Simulation summary

formula	space group	functional	V/N [A^3/atom]
triclinic Fe<sub>9</sub>Ti<sub>7</sub>O<sub>24</sub>	P1, triclinic	r2SCAN+U	10.5